{"compound": "CuAgV₂", "space_group": "P4mm, No. 99", "method": "PET-MAD-S 1.6 (machine-learned potential)", "formation energy [eV/atom]": 0.19}